DFT results

GaAsS4 in I-4 / DFT-LDA (remark: doubtful: it relaxed to a cell whose proportions differ from the given one's by over 8%) / compression modulus: 28 GPa
Sc3Ru3BP2 in P-62m / DFT (PBEsol) / lowest optical phonon frequency at Γ (imaginary shown as negative): 168.7 cm-1 / basal-plane resistivity due to electron-phonon scattering at 300 K: 133.3 uOhm cm / ρc (phonon-limited, 300 K): 15.09 uOhm cm / EPC constant λ: 0.239 / electron mean free path (EMFP) at 300 K: 8.271 nm
ordered MgS0.2Se0.8 in I4/mmm, -1.5% equibiaxial strain in (001) / DFT (PBEsol) (remark: without LO-TO splitting) / highest-frequency Γ mode without LO–TO splitting: 307 cm-1
Fe2Ga3 in P-3m1 / HSEsol / lowest optical phonon frequency at Γ (imaginary shown as negative): 72.71 cm-1
Mg2RhAu4 in I4/mmm / PET-OMat-S (machine-learned potential) / cell volume per atom: 19 Å³/atom
ScZrRuRh in F-43m / AM05 (remark: doubtful) / mean Fermi velocity ⟨vF⟩: 4.058 10⁵ m/s
Ba2ZrS2Te2 in I4/mmm / DFT (PBEsol) (remark: without LO-TO splitting) / highest-frequency Γ mode without LO–TO splitting: 334 cm-1
rock salt tantalum carbide in Fm-3m, +1.5% uniaxial strain parallel to [111] / HSE06 hybrid DFT (remark: without LO-TO splitting) / highest-frequency Γ mode without LO–TO splitting: 565 cm-1